Computed values

Q: What does r2SCAN+D3(BJ)-ATM give for C8H12O4 (P-1) (at 2 GPa) (remark: doubtful)?
A: The directionally averaged hole effective mass (harmonic mean) is 2.186 m0.

Task: estimate the SevenNet-0 (machine-learned potential) result for SrPbCu₄O₆ (#12).
Answer: volume per atom 13.8 Å3/atom

Task: estimate the r2SCAN result for Na₂PtS₂ (#71) (+1.6% [010] uniaxial strain) (remark: doubtful).
Answer: average electron effective mass 0.43 m0

Q: What does HSE06+D3 give for C₆H₁₁AuCl₂S₃ (#19) (+1% [001] uniaxial strain)?
A: The calculated minimum direct band gap is 4.708 eV and the directionally averaged hole effective mass (harmonic mean) is 4.861 m0.